Computed values

## (CH$_3$)$_3$CNH$_2$(a) → CH$_3$C(CH$_2$)(CH$_3$)NH$_2$(a) + H(a) on the Ru(0001) surface with a preadsorbed fluorine density of 11.8 atoms/nm², periodic surface cell of 1.02 square nanometres
harmonic transition-state theory on r2SCAN+rVV10//rev-vdW-DF2 results
remark: the same calculation in rev-vdW-DF2 missed its lab check on clean surfaces' barriers; the barrier may be too high, as the path starts above the reactants' lowest state; any barrier to entering the layer is left out; may be too fast, as any rise to the separated fragments isn't counted
log10 γ (reaction probability per gas-phase collision with the surface, no blocking by the layer, 300 °C): 0.0

## dissociation of adsorbed N$_2$H$_4$ into 2 adsorbed NH$_2$ on Rh(111) at a Cp precoverage of 1.9 nm⁻², periodic surface cell of 1.57 square nanometres
harmonic transition-state theory on optB88-vdW//rev-vdW-DF2 results
remark: the same calculation in rev-vdW-DF2 missed its lab check on clean surfaces' barriers; any barrier to entering the layer is left out
log10 γ (reaction probability per gas-phase collision with the surface, no blocking by the layer, 300 °C): 0.0

## reaction Ir(EtCp)(cod)* → Ir(cyclo[C(CHCH3)CHCHCHCH])(cod)* + H* on Ir(111) precovered with 3.7 CO per nm², 1.61 nm² cell, cod: 1,5-cyclooctadiene
harmonic transition-state theory on optB88-vdW//rev-vdW-DF2 results
remark: the same calculation in rev-vdW-DF2 missed its lab check on clean surfaces' barriers; any barrier to entering the layer is left out; may be too fast, as any rise to the separated fragments isn't counted
log10 γ (reaction probability per gas-phase collision with the surface, no blocking by the layer, 300 °C): 0.0

## HCHO* → HCO* + H* on Mo(110) already carrying 3.6 × 10¹⁴ PF$_3$/cm², periodic surface cell of 1.12 square nanometres
harmonic transition-state theory on optB88-vdW//rev-vdW-DF2 results
remark: the same calculation in rev-vdW-DF2 missed its lab check on clean surfaces' barriers; any barrier to entering the layer is left out
log10 γ (reaction probability per gas-phase collision with the surface, no blocking by the layer, 300 °C): 0.0